Crystal, System, Theory, Remark, "Log10 of the net rate per site in s⁻¹, ignoring competing reactions (150 °C)", "Log10 of the net rate per site in s⁻¹, ignoring competing reactions (250 °C)", "Log10 of the net rate per site in s⁻¹, ignoring competing reactions (350 °C)"
clean W(110), "reaction HfCp(NMe2)3 → C11H22HfN3* + H* (by C-H scission; HfCp(NMe2)3 = (cyclopentadienyl)tris(dimethylamido)hafnium) at a full inhibitor layer of acetic acid (bound by AcOH → C2H3O2* + ½ H2; 7.4 per nm²), in-plane cell area 1.48 nm², pressure of the gas 10 Pa", transition-state theory on rev-vdW-DF2//r²SCAN+rVV10, "not checked against measurements; from a constrained structure, not a true saddle; the final products' energy is unknown; the inhibitors move aside, over an unknown barrier; with estimated vibrations", -52.7, -44.0, -38.0